strontium magnesium chromium hydride SrMg2CrH8 (P-3m1)
functional: DFT-r2SCAN
CIELAB lightness L*: 43
a* (CIELAB colour): -6
CIE 1976 b* coordinate: -4
CIELAB chroma C*: 7

titanium cobalt germanide Ti4CoGe (P4/mcc)
functional: DFT-r2SCAN
CIELAB lightness L*: 76
a* (CIELAB colour): 1
CIE 1976 b* coordinate: 0.00
CIELAB chroma C*: 1

Cr-Ru-Rh compound Cr3RuRh2 (P4/mmm)
functional: DFT-r2SCAN
CIELAB lightness L*: 83
a* (CIELAB colour): 5
CIE 1976 b* coordinate: 5
CIELAB chroma C*: 7

Th-Ni-Sn compound ThNi2Sn2 (P4/nmm)
functional: DFT-r2SCAN
CIELAB lightness L*: 74
a* (CIELAB colour): 3
CIE 1976 b* coordinate: 5
CIELAB chroma C*: 6

Ag-Zn-Ga compound Ag2ZnGa5 (C2/m)
functional: DFT-r2SCAN
CIELAB lightness L*: 92
a* (CIELAB colour): 0.00
CIE 1976 b* coordinate: 0.00
CIELAB chroma C*: 0.00

Sr-Pd-Ag compound SrPd3Ag2 (P6/mmm)
functional: DFT-r2SCAN
CIELAB lightness L*: 79
a* (CIELAB colour): 1
CIE 1976 b* coordinate: 2
CIELAB chroma C*: 2

As3Se4 (C2/m)
functional: r2SCAN+rVV10
CIELAB lightness L*: 84
a* (CIELAB colour): 0.00
CIE 1976 b* coordinate: -4
CIELAB chroma C*: 4

CuBrCl3 (P-1)
functional: r2SCAN+rVV10
CIELAB lightness L*: 48
a* (CIELAB colour): 16
CIE 1976 b* coordinate: -15
CIELAB chroma C*: 22

Cr-Ru-Ga compound CrRu4Ga3 (I4/mmm)
functional: DFT-r2SCAN
CIELAB lightness L*: 76
a* (CIELAB colour): 1
CIE 1976 b* coordinate: 0.00
CIELAB chroma C*: 1

Ni-Pt-Cu compound NiPt2Cu (P4/mmm)
functional: DFT-r2SCAN
CIELAB lightness L*: 85
a* (CIELAB colour): 0.00
CIE 1976 b* coordinate: 4
CIELAB chroma C*: 4

Y-Ag-Zn compound Y2Ag3Zn (Fmmm)
functional: DFT-r2SCAN
CIELAB lightness L*: 87
a* (CIELAB colour): -3
CIE 1976 b* coordinate: 20
CIELAB chroma C*: 21

barium palladium tin silicide BaPdSn2Si (I4mm)
functional: DFT-r2SCAN
CIELAB lightness L*: 79
a* (CIELAB colour): -3
CIE 1976 b* coordinate: -2
CIELAB chroma C*: 3

Mn-Pt-Cu compound MnPt4Cu4 (I4/mmm)
functional: DFT-r2SCAN
CIELAB lightness L*: 82
a* (CIELAB colour): 1
CIE 1976 b* coordinate: 4
CIELAB chroma C*: 4

Y2Ni2Pd (Immm)
functional: DFT-r2SCAN
CIELAB lightness L*: 79
a* (CIELAB colour): 0.00
CIE 1976 b* coordinate: 1
CIELAB chroma C*: 1

Zr-Ir-Ga compound ZrIrGa (P-62m)
functional: DFT-r2SCAN
CIELAB lightness L*: 77
a* (CIELAB colour): -4
CIE 1976 b* coordinate: -2
CIELAB chroma C*: 4

Ca-Mg-In compound CaMg2In4 (I4/mmm)
functional: DFT-r2SCAN
CIELAB lightness L*: 87
a* (CIELAB colour): 0.00
CIE 1976 b* coordinate: -1
CIELAB chroma C*: 1

Zr-Pt-Zn compound ZrPt2Zn2 (P21/m)
functional: DFT-r2SCAN
CIELAB lightness L*: 75
a* (CIELAB colour): 2
CIE 1976 b* coordinate: 1
CIELAB chroma C*: 2

magnesium indium nitride Mg4In2N (I41/amd)
functional: DFT-r2SCAN
CIELAB lightness L*: 80
a* (CIELAB colour): -3
CIE 1976 b* coordinate: -6
CIELAB chroma C*: 6

Ir-Pd-Bi compound IrPdBi6 (R-3)
functional: r2SCAN+rVV10
CIELAB lightness L*: 87
a* (CIELAB colour): 0.00
CIE 1976 b* coordinate: 4
CIELAB chroma C*: 4

La-Mg-Ni compound LaMg7Ni5 (Imm2)
functional: DFT-r2SCAN
CIELAB lightness L*: 79
a* (CIELAB colour): 3
CIE 1976 b* coordinate: 0.00
CIELAB chroma C*: 3

AuClTe2 (Cmcm)
functional: r2SCAN+rVV10
CIELAB lightness L*: 76
a* (CIELAB colour): -3
CIE 1976 b* coordinate: 4
CIELAB chroma C*: 5

ScMgCu4 (F-43m)
functional: DFT-r2SCAN
CIELAB lightness L*: 82
a* (CIELAB colour): 4
CIE 1976 b* coordinate: 3
CIELAB chroma C*: 5

Mg-Au-Sn compound MgAu8Sn2 (Immm)
functional: DFT-r2SCAN
CIELAB lightness L*: 88
a* (CIELAB colour): 1
CIE 1976 b* coordinate: 5
CIELAB chroma C*: 5

Mg-Pt-Ga compound Mg3Pt4Ga4 (Immm)
functional: DFT-r2SCAN
CIELAB lightness L*: 83
a* (CIELAB colour): 0.00
CIE 1976 b* coordinate: 7
CIELAB chroma C*: 7

C2GePTa4 (P-6m2)
functional: DFT-r2SCAN
CIELAB lightness L*: 79
a* (CIELAB colour): 2
CIE 1976 b* coordinate: 4
CIELAB chroma C*: 5

ordered Sr0.5Ca0.5Pd (Amm2)
functional: DFT-r2SCAN
CIELAB lightness L*: 75
a* (CIELAB colour): 2
CIE 1976 b* coordinate: 5
CIELAB chroma C*: 5

manganese nickel arsenide Mn2Ni9As (P4/mmm)
functional: DFT-r2SCAN
CIELAB lightness L*: 83
a* (CIELAB colour): -2
CIE 1976 b* coordinate: 3
CIELAB chroma C*: 3

Ti-Nb-Rh compound Ti3NbRh4 (Pmma)
functional: DFT-r2SCAN
CIELAB lightness L*: 78
a* (CIELAB colour): 3
CIE 1976 b* coordinate: 3
CIELAB chroma C*: 4

NbPd2Au (Pm)
functional: DFT-r2SCAN
CIELAB lightness L*: 80
a* (CIELAB colour): 0.00
CIE 1976 b* coordinate: 2
CIELAB chroma C*: 2

titanium nickel antimonide Ti2Ni9Sb (P4/mmm)
functional: DFT-r2SCAN
CIELAB lightness L*: 83
a* (CIELAB colour): 1
CIE 1976 b* coordinate: 0.00
CIELAB chroma C*: 1

Sr-La-Ag compound SrLa2Ag3 (P4/mmm)
functional: DFT-r2SCAN
CIELAB lightness L*: 75
a* (CIELAB colour): 0.00
CIE 1976 b* coordinate: 9
CIELAB chroma C*: 9

magnesium nickel phosphide MgNi6P4 (P-6m2)
functional: DFT-r2SCAN
CIELAB lightness L*: 72
a* (CIELAB colour): 3
CIE 1976 b* coordinate: 5
CIELAB chroma C*: 6